Relaxed structures from a DFT study of Sn on Zn's site in MgZnSe2 (P-4m2)

They can include metastable forms and reference structures, such as a clean host or a free molecule. Learned potentials proposed many of the starting structures, and made any amorphous part.

A periodic cell (Mg12Se24SnZn11, charge +2), relaxed in r2SCAN+rVV10 with forces of up to 0.16 eV/Å left:
48
Lattice="-4.0806 -8.1612 -5.8158 4.0806 -8.1612 5.8158 -8.1612 4.0806 5.8158" pbc="T T T"
Zn -6.232 -6.121 -2.823
Se -2.059 -12.249 -1.524
Se -6.121 -8.168 -1.528
Se -2.045 -8.229 -1.498
Se -6.104 -4.063 -1.53
Se -2.042 -4.018 -1.487
Mg -8.168 -4.147 -0.065
Mg -4.161 -8.155 0.064
Mg -4.153 -4.093 0.074
Se -0.073 -14.282 1.483
Se -4.072 -10.208 1.522
Se -0.016 -10.211 1.531
Se -8.15 -6.114 1.521
Se -8.079 -2.035 1.494
Se -4.069 -2.028 1.524
Se -0.024 -2.026 1.525
Se -4.072 -6.124 1.551
Se -0.015 -6.12 1.556
Zn -10.201 -6.241 2.808
Zn -6.124 -10.2 2.873
Zn -2.062 -10.181 2.907
Zn -6.115 -6.128 2.91
Zn -2.044 -6.117 2.945
Zn -2.051 -2.058 2.931
Sn -10.201 -2.04 2.899
Zn -5.995 -2.038 3.014
Se -6.113 -12.236 4.257
Se -6.122 -8.173 4.267
Se -2.031 -8.17 4.292
Se 2.027 -8.155 4.294
Se -6.126 -4.094 4.294
Se -2.051 -4.079 4.295
Se -6.12 0.02 4.292
Mg -8.156 -8.085 5.742
Mg -4.085 -8.083 5.746
Mg -0.009 -8.153 5.819
Mg -4.076 -4.071 5.822
Mg -0.021 -4.072 5.812
Mg -4.077 -0.009 5.823
Mg -8.093 -4.064 5.88
Mg -8.085 -0.015 5.881
Se -4.073 -6.123 7.341
Se 0.006 -6.114 7.33
Se -4.091 -2.039 7.345
Zn -6.115 -6.011 8.638
Zn -2.026 -6.118 8.706
Zn -6.115 -2.04 8.718
Mg -4.066 -4.152 11.552

A periodic cell (Mg12Se24SnZn11), relaxed in r2SCAN+rVV10:
48
Lattice="-4.0806 -8.1612 -5.8158 4.0806 -8.1612 5.8158 -8.1612 4.0806 5.8158" pbc="T T T"
Zn -6.236 -6.144 -2.938
Se -2.082 -12.288 -1.556
Se -6.092 -4.117 -1.571
Se -6.118 -8.142 -1.507
Se -2.047 -8.453 -1.307
Se -2.054 -3.78 -1.308
Mg -8.118 -4.133 -0.066
Mg -8.161 -8.158 0.006
Mg -4.136 -8.2 0.084
Mg -4.151 -4.017 0.073
Mg 0.034 -4.01 0.074
Se -0.275 -14.293 1.335
Se -7.816 -2.038 1.307
Se 0.003 -10.264 1.534
Se -8.138 -6.118 1.528
Se -4.078 -6.105 1.52
Se 0.004 -6.112 1.476
Se -4.117 -10.247 1.569
Se -4.004 -1.985 1.572
Se 0.05 -1.976 1.566
Zn -6.147 -10.223 2.936
Zn -2.047 -10.215 2.899
Zn 2.018 -10.127 2.893
Zn -10.165 -6.198 2.905
Zn -6.103 -6.119 2.915
Zn -2.015 -6.095 2.87
Sn -10.167 -2.038 2.919
Zn -1.978 -2.023 2.936
Zn -6.007 -2.021 2.951
Se -2.007 -8.14 4.222
Se -6.139 -12.256 4.316
Se -6.121 -8.164 4.293
Se 1.99 -8.118 4.251
Se -6.115 -4.078 4.299
Se -2.035 -4.079 4.284
Se -6.136 0.014 4.321
Mg 4.015 -8.205 5.747
Mg -8.207 -8.137 5.74
Mg -4.027 -8.111 5.741
Mg -0.018 -8.159 5.807
Mg -4.069 -4.081 5.812
Mg -0.008 -4.088 5.817
Mg -8.11 -4.134 5.877
Se -4.116 -6.125 7.332
Se -0.105 -6.128 7.331
Se -4.077 -2.042 7.331
Zn -2.103 -6.124 8.736
Zn -6.13 -2.04 8.685

A periodic cell (Mg12Se24SnZn11, charge -2), relaxed in r2SCAN+rVV10 with forces of up to 0.17 eV/Å left:
48
Lattice="-4.0806 -8.1612 -5.8158 4.0806 -8.1612 5.8158 -8.1612 4.0806 5.8158" pbc="T T T"
Zn -6.145 -6.273 -3.131
Se -6.181 -4.23 -1.791
Se -2.011 -8.116 -1.632
Se -1.995 -12.217 -1.489
Se -6.062 -8.151 -1.493
Se -2.389 -3.715 -1.181
Mg -8.177 -4.371 -0.213
Mg -4.001 -8.037 -0.051
Mg -0.119 -4.176 -0.134
Mg -4.049 -12.21 0.007
Mg -8.076 -8.218 0.031
Mg -0.099 -0.032 0.036
Mg 0.023 -12.327 0.113
Mg -4.593 -3.778 0.215
Se -7.125 -2.447 0.949
Se 0.014 -14.381 1.538
Se -0.055 -10.156 1.482
Se -4.123 -10.122 1.472
Se -0.018 -6.108 1.542
Se -4.09 -6.008 1.502
Se 0.083 -2.13 1.491
Se -8.108 -6.201 1.565
Se -3.992 -1.882 1.822
Zn -6.138 -10.184 2.898
Zn -2.088 -10.202 2.89
Zn -6.057 -6.164 2.945
Zn -10.183 -6.116 2.913
Zn -2.059 -6.112 2.924
Zn 2.008 -6.067 2.935
Zn -1.879 -2.027 2.93
Zn 1.91 -10.152 2.97
Sn -9.219 -1.529 2.967
Zn -6.272 -2.01 3.212
Se -6.22 -12.227 4.272
Se -6.127 -8.203 4.329
Se -2.146 -8.148 4.281
Se 1.952 -8.082 4.304
Se -2.009 -4.088 4.332
Se -6.044 -4.176 4.389
Se -6.052 0.153 4.413
Mg -8.183 -4.011 5.745
Mg -0.1 -8.238 5.845
Mg -4.019 -4.225 5.903
Mg -4.184 -8.466 5.988
Se -0.112 -6.122 7.272
Se -4.108 -2.111 7.346
Se -4.154 -6.281 7.418
Zn -2.07 -6.091 8.718

A periodic cell (Mg12Se24SnZn11, charge -2, atomic moments summing to 0.9 μB), relaxed in r2SCAN+rVV10:
48
Lattice="-4.0806 -8.1612 -5.8158 4.0806 -8.1612 5.8158 -8.1612 4.0806 5.8158" pbc="T T T"
Zn -6.324 -6.206 -2.869
Se -6.277 -4.155 -1.582
Se -1.99 -12.264 -1.482
Se -2.036 -8.188 -1.452
Se -6.119 -8.168 -1.39
Se -2.211 -4.001 -1.4
Mg -0.023 -8.181 0.027
Mg -0.14 -4.046 0.008
Mg -0.084 -0.014 0.014
Mg -4.011 -12.318 0.064
Mg -8.188 -8.129 0.089
Mg -4.025 -8.125 0.053
Mg -8.3 -3.932 0.088
Mg -4.288 -3.905 0.056
Se -6.92 -1.994 1.03
Se -0.336 -14.339 1.494
Se -4.137 -10.225 1.516
Se -0.043 -10.229 1.541
Se -8.121 -6.053 1.544
Se 0.026 -6.099 1.515
Se -4.078 -6.023 1.5
Se 0.171 -2.038 1.562
Se -3.712 -2.024 1.719
Sn -9.758 -1.978 1.974
Zn -6.164 -10.223 2.912
Zn -2.101 -10.236 2.912
Zn -6.078 -6.083 2.891
Zn -2.025 -6.064 2.853
Zn 1.946 -10.224 3.011
Zn -10.091 -6.098 3.028
Zn 2.012 -6.143 2.978
Zn -5.762 -2.022 3.111
Zn -1.735 -2.026 3.052
Se -6.139 -8.143 4.222
Se -2.123 -8.093 4.166
Se -6.215 -12.268 4.269
Se 1.902 -8.165 4.347
Se -6.075 -4.098 4.371
Se -1.965 -4.11 4.365
Se -6.158 0.02 4.395
Mg -4.161 -8.241 5.847
Mg -0.217 -8.321 5.875
Mg -8.087 -8.232 5.882
Mg -4.029 -4.136 5.872
Se -0.166 -6.225 7.344
Se -4.19 -6.177 7.374
Se -4.13 -2.065 7.357
Zn -2.164 -6.157 8.739

A periodic cell (Mg12Se24SnZn11, charge -1, atomic moments summing to 0.5 μB), relaxed in r2SCAN+rVV10:
48
Lattice="-4.0806 -8.1612 -5.8158 4.0806 -8.1612 5.8158 -8.1612 4.0806 5.8158" pbc="T T T"
Zn -6.264 -6.247 -2.933
Zn -1.97 -10.166 -2.795
Se -2.02 -8.106 -1.571
Se -6.122 -4.169 -1.641
Se -1.99 -12.228 -1.485
Se -6.132 -8.192 -1.453
Se -2.145 -3.651 -1.207
Mg -8.133 -4.226 -0.095
Mg -4.042 -12.269 0.012
Mg -4.008 -8.153 -0.035
Mg -0.044 -8.183 -0.031
Mg -0.09 -0.109 -0.039
Mg -0.033 -4.059 0.082
Mg -4.263 -3.987 0.107
Se -7.548 -2.203 1.221
Se -0.299 -14.408 1.405
Se -4.111 -10.206 1.5
Se -0.053 -10.208 1.511
Se -8.147 -6.169 1.532
Se -4.067 -6.106 1.508
Se 0.004 -6.139 1.514
Se -3.954 -1.98 1.647
Se 0.105 -2.043 1.597
Sn -10.039 -1.355 2.439
Zn -6.139 -10.228 2.884
Zn -2.086 -10.211 2.897
Zn 1.949 -10.086 2.906
Zn -6.096 -6.14 2.883
Zn -2.024 -6.123 2.895
Zn 2.024 -6.05 2.927
Zn -5.96 -2.08 3.029
Zn -1.911 -2.047 2.958
Se -6.126 -8.19 4.238
Se -6.166 -12.258 4.305
Se -2.092 -8.155 4.261
Se 1.958 -8.072 4.272
Se -6.089 -4.144 4.34
Se -2.007 -4.109 4.314
Se -6.171 -0.016 4.344
Mg -4.147 -8.242 5.848
Mg -0.069 -8.196 5.82
Mg -4.046 -4.157 5.847
Mg -4.107 -0.051 5.85
Mg -8.086 -8.226 5.875
Se -0.135 -6.15 7.34
Se -4.109 -2.099 7.344
Se -4.14 -6.179 7.381
Zn -2.119 -6.145 8.749

A periodic cell (Mg12Se24SnZn11, charge +1, atomic moments summing to 0.7 μB), relaxed in r2SCAN+rVV10:
48
Lattice="-4.0806 -8.1612 -5.8158 4.0806 -8.1612 5.8158 -8.1612 4.0806 5.8158" pbc="T T T"
Zn -6.231 -6.135 -2.885
Se -2.072 -12.269 -1.536
Se -6.121 -8.156 -1.514
Se -6.099 -4.088 -1.55
Se -2.039 -8.35 -1.392
Se -2.044 -3.883 -1.391
Mg -8.146 -4.142 -0.064
Mg -8.16 -8.162 0.009
Mg -4.145 -8.179 0.073
Mg -4.149 -4.057 0.07
Se -0.195 -14.286 1.398
Se -7.94 -2.037 1.396
Se -4.099 -10.231 1.542
Se -0.01 -10.239 1.53
Se -8.144 -6.116 1.528
Se -4.074 -6.116 1.533
Se 0 -6.117 1.515
Se -4.034 -2.007 1.541
Se 0.014 -2 1.551
Zn -6.138 -10.213 2.906
Zn -2.059 -10.199 2.898
Zn -10.18 -6.206 2.873
Zn -6.107 -6.123 2.913
Zn -2.027 -6.107 2.901
Sn -10.19 -2.036 2.91
Zn -2.014 -2.041 2.937
Zn -6.006 -2.03 2.972
Se -6.129 -12.245 4.291
Se -6.119 -8.169 4.28
Se -2.02 -8.155 4.255
Se 2.005 -8.133 4.274
Se -6.115 -4.085 4.295
Se -2.042 -4.082 4.289
Se -6.125 0.014 4.305
Mg -8.18 -8.114 5.739
Mg -4.056 -8.098 5.744
Mg -0.017 -8.154 5.811
Mg -4.071 -4.079 5.817
Mg -0.016 -4.084 5.815
Mg -8.092 -4.1 5.878
Mg -8.102 0.031 5.886
Se -4.095 -6.125 7.337
Se -0.054 -6.122 7.331
Se -4.081 -2.042 7.333
Zn -2.068 -6.12 8.725
Zn -6.134 -6.034 8.68
Zn -6.117 -2.038 8.699
Mg -4.11 -4.137 11.561

A periodic cell (Mg12Se24SnZn11), relaxed in r2SCAN+rVV10:
48
Lattice="-4.0806 -8.1612 -5.8158 4.0806 -8.1612 5.8158 -8.1612 4.0806 5.8158" pbc="T T T"
Zn -6.271 -6.182 -2.921
Se -2.073 -12.229 -1.551
Se -6.077 -4.141 -1.588
Se -6.115 -8.161 -1.477
Se -2.019 -8.244 -1.412
Se -2.066 -3.783 -1.261
Mg -8.089 -4.17 -0.061
Mg -8.15 -8.18 0.045
Mg -4.09 -8.168 0.06
Mg -4.174 -4.021 0.105
Mg 0.04 -4.018 0.101
Se -0.347 -14.344 1.321
Se -7.699 -2.095 1.303
Se -0.004 -10.271 1.507
Se -4.092 -10.229 1.545
Se -4.068 -6.111 1.549
Se 0.02 -6.116 1.502
Se -8.107 -6.13 1.557
Se -3.962 -1.99 1.599
Se 0.077 -1.976 1.585
Sn -10.154 -1.884 2.766
Zn -6.11 -10.225 2.944
Zn -2.039 -10.23 2.895
Zn 1.991 -10.142 2.904
Zn -10.137 -6.115 2.928
Zn -2 -6.101 2.891
Zn -6.08 -6.137 2.958
Zn -5.949 -2.039 2.999
Zn -1.946 -2.038 2.961
Se -1.985 -8.158 4.224
Se 1.989 -8.118 4.243
Se -6.117 -12.265 4.326
Se -6.095 -8.19 4.332
Se -6.086 -4.097 4.338
Se -2.023 -4.092 4.312
Se -6.124 -0.001 4.355
Mg 4.017 -8.238 5.732
Mg -8.204 -8.184 5.752
Mg -3.986 -8.158 5.763
Mg -0.003 -8.176 5.823
Mg 0.008 -4.102 5.835
Mg -8.114 -4.115 5.868
Mg -4.048 -4.115 5.857
Se -0.13 -6.143 7.341
Se -4.126 -6.173 7.36
Se -4.057 -2.064 7.365
Zn -6.115 -2.01 8.711
Zn -2.113 -6.143 8.761

A periodic cell (Mg12Se24SnZn11, charge -1, atomic moments summing to 0.4 μB), relaxed in r2SCAN+rVV10 with forces of up to 0.11 eV/Å left:
48
Lattice="-4.0806 -8.1612 -5.8158 4.0806 -8.1612 5.8158 -8.1612 4.0806 5.8158" pbc="T T T"
Zn -6.192 -6.233 -2.961
Zn -1.967 -10.155 -2.794
Se -6.13 -4.159 -1.674
Se -2.014 -8.092 -1.565
Se -1.971 -12.209 -1.461
Se -6.12 -8.162 -1.45
Se -2.229 -3.589 -1.168
Mg -8.131 -4.243 -0.115
Mg -4.033 -12.241 0.026
Mg -4.009 -8.113 -0.027
Mg -0.031 -8.139 -0.023
Mg -0.05 -0.041 0.004
Mg -0.084 -4.021 0.067
Mg -4.362 -3.914 0.152
Se -7.429 -2.236 1.157
Se -0.12 -14.355 1.502
Se -4.097 -10.169 1.505
Se -0.025 -10.163 1.522
Se -8.139 -6.166 1.541
Se -4.073 -6.064 1.511
Se 0.013 -6.093 1.518
Se 0.113 -2.015 1.599
Se -3.933 -1.933 1.692
Sn -9.84 -1.334 2.58
Zn -6.124 -10.202 2.891
Zn -2.067 -10.183 2.903
Zn 1.973 -10.046 2.934
Zn -6.088 -6.141 2.898
Zn -2.025 -6.095 2.888
Zn 2.04 -6.019 2.928
Zn -1.889 -2.028 2.979
Zn -5.949 -2.055 3.056
Se -6.16 -12.241 4.298
Se -6.106 -8.181 4.273
Se -2.069 -8.123 4.259
Se 1.998 -8.022 4.302
Se -6.081 -4.129 4.347
Se -1.996 -4.094 4.327
Se -6.194 0.012 4.353
Mg -0.048 -8.185 5.824
Mg -4.109 -0.038 5.839
Mg -4.108 -8.255 5.862
Mg -8.071 -8.194 5.903
Mg -4.038 -4.148 5.858
Se -0.087 -6.134 7.34
Se -4.094 -2.078 7.343
Se -4.12 -6.178 7.39
Zn -2.086 -6.122 8.745

A periodic cell (Mg12Se24SnZn11, charge -1, atomic moments summing to 0.5 μB), relaxed in r2SCAN+rVV10:
48
Lattice="-4.0806 -8.1612 -5.8158 4.0806 -8.1612 5.8158 -8.1612 4.0806 5.8158" pbc="T T T"
Zn -6.338 -6.069 -2.86
Se -2.085 -12.31 -1.588
Se -2.071 -4.13 -1.572
Se -6.124 -8.137 -1.515
Se -6.223 -4.074 -1.474
Se -2.037 -8.531 -1.249
Mg -0.072 -12.149 -0.056
Mg -4.081 -4.049 -0.06
Mg -0.078 -4.021 -0.054
Mg -0.01 -16.257 0.021
Mg -4.065 -12.26 0.01
Mg -8.145 -8.103 0.033
Mg -4.131 -8.171 0.072
Mg -8.284 -3.983 0.097
Se -7.626 -1.867 1.324
Se -0.468 -14.174 1.354
Se -4.071 -6.079 1.514
Se 0.026 -6.07 1.467
Se -3.922 -2.039 1.526
Se 0.046 -2.004 1.51
Se -4.136 -10.232 1.56
Se -0.017 -10.208 1.571
Se -8.112 -6.084 1.565
Sn -10.164 -2.695 2.377
Zn -1.994 -6.077 2.837
Zn -6.158 -10.2 2.935
Zn -2.081 -10.232 2.916
Zn -10.18 -6.203 2.887
Zn 2.025 -6.186 2.897
Zn -6.073 -6.091 2.932
Zn -1.934 -2.026 2.918
Zn 1.983 -10.25 2.994
Zn -5.886 -1.952 2.973
Se -2 -8.109 4.188
Se -6.17 -12.238 4.27
Se 2.022 -8.181 4.286
Se -6.122 -8.144 4.316
Se -2.011 -4.072 4.286
Se -6.088 -4.034 4.3
Se -6.108 0.063 4.347
Mg -4.003 -8.026 5.743
Mg -0.021 -8.174 5.807
Mg -4.046 -4.041 5.819
Mg -8.096 -4.093 5.88
Se -4.177 -6.065 7.336
Se -0.163 -6.143 7.332
Se -4.088 -2.007 7.337
Zn -2.163 -6.111 8.713

A periodic cell (Mg12Se24SnZn11), relaxed in r2SCAN+rVV10:
48
Lattice="-4.0806 -8.1612 -5.8158 4.0806 -8.1612 5.8158 -8.1612 4.0806 5.8158" pbc="T T T"
Zn -6.305 -6.184 -2.936
Se -2.086 -12.192 -1.579
Se -6.084 -4.134 -1.609
Se -6.13 -8.153 -1.483
Se -2.026 -8.147 -1.494
Se -2.1 -3.758 -1.236
Mg -0.066 -12.262 -0.082
Mg -8.089 -4.196 -0.079
Mg -4.081 -8.139 0.021
Mg -4.213 -4.011 0.123
Mg 0.021 -4.009 0.097
Se -0.399 -14.352 1.288
Se -7.701 -2.148 1.325
Se -0.03 -10.252 1.472
Se -4.096 -10.206 1.514
Se -0.001 -6.106 1.501
Se -8.099 -6.146 1.552
Se -4.077 -6.109 1.55
Se -3.976 -1.973 1.603
Se 0.062 -1.964 1.571
Sn -10.188 -1.79 2.698
Zn -6.107 -10.232 2.927
Zn -2.051 -10.221 2.876
Zn 1.951 -10.151 2.898
Zn -10.141 -6.069 2.894
Zn -2.016 -6.098 2.9
Zn -6.079 -6.16 2.971
Zn -5.95 -2.058 3.015
Zn -1.953 -2.031 2.958
Se -1.999 -8.162 4.226
Se 1.971 -8.109 4.215
Se -6.121 -12.272 4.313
Se -6.096 -8.213 4.34
Se -6.083 -4.116 4.347
Se -2.042 -4.084 4.312
Se -6.137 -0.01 4.358
Mg 4 -8.24 5.701
Mg -3.986 -8.212 5.783
Mg -0.004 -8.166 5.812
Mg -8.139 -4.081 5.836
Mg 0.001 -4.09 5.818
Mg -4.055 -4.145 5.876
Mg -4.078 -0.035 5.859
Se -0.159 -6.131 7.327
Se -4.152 -6.214 7.365
Se -4.064 -2.079 7.36
Zn -6.128 -1.985 8.7
Zn -2.136 -6.16 8.756

A periodic cell (Mg12Se24SnZn11, charge -2), relaxed in r2SCAN+rVV10 with forces of up to 0.10 eV/Å left:
48
Lattice="-4.0806 -8.1612 -5.8158 4.0806 -8.1612 5.8158 -8.1612 4.0806 5.8158" pbc="T T T"
Zn -6.157 -6.277 -3.132
Se -6.217 -4.228 -1.8
Se -2.048 -8.126 -1.65
Se -2.008 -12.218 -1.493
Se -6.084 -8.16 -1.502
Se -2.438 -3.681 -1.211
Mg -8.193 -4.354 -0.2
Mg -0.172 -4.204 -0.166
Mg -4.024 -8.037 -0.056
Mg -4.064 -12.214 0.003
Mg -8.106 -8.213 0.016
Mg -0.116 -0.029 0.036
Mg 0.015 -12.319 0.112
Mg -4.626 -3.777 0.195
Se -7.12 -2.444 0.974
Se 0.006 -14.375 1.539
Se -4.144 -10.122 1.461
Se -0.084 -10.133 1.457
Se -0.034 -6.108 1.538
Se -4.106 -6 1.492
Se 0.081 -2.149 1.46
Se -8.123 -6.201 1.554
Se -3.943 -1.88 1.774
Zn -6.149 -10.179 2.896
Zn -2.109 -10.199 2.881
Zn 1.883 -10.129 2.938
Zn -6.072 -6.159 2.937
Zn -10.201 -6.126 2.906
Zn -2.072 -6.118 2.917
Zn 1.998 -6.062 2.925
Zn -1.852 -2.037 2.927
Sn -9.25 -1.497 2.98
Zn -6.109 -2.015 3.151
Se -6.233 -12.222 4.277
Se -6.14 -8.196 4.324
Se -2.18 -8.15 4.281
Se 1.941 -8.072 4.292
Se -2.024 -4.091 4.325
Se -6.058 -4.156 4.374
Se -6.088 0.121 4.387
Mg -8.215 -3.984 5.711
Mg -0.119 -8.221 5.816
Mg -4.035 -4.211 5.895
Mg -4.221 -8.469 6.017
Se -0.127 -6.125 7.269
Se -4.12 -2.1 7.339
Se -4.163 -6.26 7.413
Zn -2.082 -6.088 8.72

A periodic cell (Mg24Se48SnZn23, charge +2), relaxed in r2SCAN+rVV10:
96
Lattice="0 8.1612 11.6317 8.1612 -12.2419 0 8.1612 12.2419 0" pbc="T T T"
Mg 8.172 4.091 0.001
Mg 12.235 4.092 0.001
Se 8.07 -10.197 1.474
Se 8.149 -6.119 1.513
Se 4.099 -2.039 1.521
Se 8.168 -2.046 1.523
Se 12.239 -2.046 1.522
Se 4.178 2.044 1.472
Se 8.18 2.038 1.512
Se 12.231 2.038 1.51
Se 4.099 6.124 1.514
Se 8.17 6.124 1.524
Se 12.239 6.124 1.525
Se 8.149 10.202 1.519
Zn 10.204 -5.987 2.805
Zn 10.204 10.062 2.813
Zn 6.104 -6.102 2.896
Zn 6.146 -2.062 2.904
Zn 10.203 -2.033 2.901
Sn 2.044 2.042 2.897
Zn 10.206 2.039 2.928
Zn 6.145 6.141 2.896
Zn 10.204 6.107 2.904
Zn 6.101 10.18 2.9
Zn 6.267 2.039 3.004
Zn 14.143 2.038 3.004
Se 6.122 -4.085 4.289
Se 10.204 -4.074 4.298
Se 6.129 -0.017 4.294
Se 10.203 -0.003 4.287
Se 14.277 -0.018 4.293
Se 6.132 4.098 4.291
Se 10.204 4.078 4.289
Se 14.277 4.098 4.291
Se 2.042 4.161 4.338
Se 10.203 8.148 4.301
Se 6.125 8.158 4.288
Se 10.202 12.165 4.337
Mg 8.155 -4.075 5.813
Mg 8.18 0.001 5.824
Mg 12.225 0.001 5.823
Mg 8.18 4.085 5.827
Mg 12.227 4.084 5.827
Mg 12.251 8.15 5.819
Mg 4.091 8.168 5.812
Mg 8.154 8.15 5.819
Mg 4.166 0.003 5.893
Mg 4.171 4.081 5.891
Mg 16.236 4.08 5.892
Mg 8.076 12.246 5.893
Se 8.167 -6.105 7.348
Se 8.162 -2.04 7.335
Se 8.159 2.041 7.337
Se 12.25 2.04 7.337
Se 4.08 6.137 7.347
Se 8.166 6.118 7.343
Se 12.241 6.118 7.343
Se 4.086 10.202 7.334
Se 8.175 10.187 7.345
Se 12.234 10.187 7.346
Se 4.082 2.044 7.372
Se 8.167 14.286 7.373
Zn 6.126 -2.041 8.707
Zn 10.205 -2.034 8.69
Zn 6.144 2.048 8.74
Zn 10.204 2.065 8.695
Zn 2.043 6.108 8.722
Zn 6.134 6.117 8.716
Zn 10.203 6.117 8.724
Zn 14.273 6.117 8.715
Zn 6.12 10.201 8.706
Zn 10.204 10.197 8.744
Zn 6.104 14.288 8.739
Zn 10.206 14.285 8.758
Se 6.103 -0.008 10.096
Se 10.204 0.003 10.071
Se 2.043 4.089 10.114
Se 6.123 4.086 10.104
Se 10.203 4.077 10.1
Se 14.285 4.085 10.103
Se 2.044 8.172 10.08
Se 6.144 8.167 10.092
Se 10.204 8.155 10.103
Se 14.265 8.166 10.092
Se 6.143 12.232 10.097
Se 10.204 12.239 10.109
Mg 8.162 0.084 11.545
Mg 4.083 12.326 11.546
Mg 8.158 20.323 11.549
Mg 4.088 4.071 11.623
Mg 8.165 4.095 11.614
Mg 12.242 4.094 11.613
Mg 4.088 8.081 11.55
Mg 8.175 8.147 11.627
Mg 12.234 8.147 11.626
Mg 8.157 16.312 11.622

A periodic cell (Mg24Se48SnZn23), relaxed in r2SCAN+rVV10:
96
Lattice="0 8.1612 11.6317 8.1612 -12.2419 0 8.1612 12.2419 0" pbc="T T T"
Mg 8.179 -0.002 0
Mg 12.235 0.007 0.012
Mg 8.156 12.182 -0.001
Se 8.02 -10.186 1.395
Se 4.256 2.054 1.356
Se 8.172 -6.077 1.525
Se 4.078 -2.079 1.525
Se 8.157 -2.03 1.522
Se 12.245 -2.031 1.523
Se 8.203 2.041 1.51
Se 12.21 2.054 1.513
Se 8.167 6.091 1.511
Se 12.254 6.11 1.508
Se 4.081 6.158 1.519
Se 8.167 10.147 1.526
Zn 6.126 -6.106 2.896
Zn 10.211 -5.873 2.889
Zn 6.121 -2.052 2.91
Zn 10.201 -1.938 2.896
Zn 6.178 2.033 2.888
Zn 10.207 2.043 2.91
Zn 14.234 2.045 2.903
Zn 10.214 6.028 2.879
Zn 6.128 6.124 2.892
Zn 10.2 9.97 2.897
Zn 6.121 10.182 2.906
Sn 2.071 2.068 3.129
Se 6.13 -4.082 4.302
Se 10.208 -3.907 4.318
Se 6.108 0 4.277
Se 10.2 0.044 4.311
Se 14.29 -0.004 4.275
Se 10.205 4.047 4.301
Se 6.107 4.077 4.266
Se 14.289 4.086 4.271
Se 10.216 7.995 4.31
Se 6.128 8.151 4.297
Se 2.031 4.576 4.515
Se 10.196 11.78 4.498
Mg 8.169 -4.062 5.836
Mg 8.146 0 5.815
Mg 12.252 -0.006 5.812
Mg 8.149 4.076 5.791
Mg 12.251 4.075 5.802
Mg 8.173 8.141 5.82
Mg 12.254 8.144 5.831
Mg 4.092 8.178 5.833
Mg 4.113 -0.085 5.871
Mg 4.119 4.178 5.86
Mg 16.272 4.18 5.869
Mg 8.118 12.155 5.872
Se 4.065 2.05 7.274
Se 8.153 2.047 7.323
Se 12.249 2.041 7.326
Se 8.159 6.097 7.333
Se 12.238 6.099 7.341
Se 8.176 14.291 7.274
Se 8.122 -6.062 7.412
Se 8.171 -2.023 7.361
Se 4.104 6.178 7.405
Se 8.141 10.138 7.4
Se 12.284 10.144 7.404
Se 4.085 10.214 7.361
Zn 10.205 -2.037 8.739
Zn 10.199 2.049 8.696
Zn 6.099 2.058 8.68
Zn 2.028 6.125 8.737
Zn 6.148 6.132 8.743
Zn 10.196 6.111 8.706
Zn 10.211 10.181 8.732
Zn 6.144 14.292 8.676
Zn 10.201 14.287 8.681
Zn 6.157 -2.049 8.77
Zn 14.238 6.13 8.763
Zn 6.104 10.19 8.759
Se 6.112 0.033 10.076
Se 10.207 0.023 10.097
Se 2.03 4.067 10.087
Se 6.111 4.073 10.089
Se 10.192 4.077 10.095
Se 14.273 4.067 10.095
Se 6.144 8.146 10.123
Se 10.209 8.136 10.107
Se 2.04 8.163 10.123
Se 14.273 8.155 10.138
Se 10.21 12.249 10.071
Se 6.153 12.271 10.067
Mg 8.148 0.074 11.592
Mg 4.073 4.064 11.608
Mg 8.146 4.106 11.613
Mg 12.233 4.102 11.613
Mg 4.098 8.101 11.604
Mg 8.177 12.228 11.604
Mg 12.242 12.246 11.605
Mg 4.112 12.316 11.572
Mg 8.149 16.284 11.612
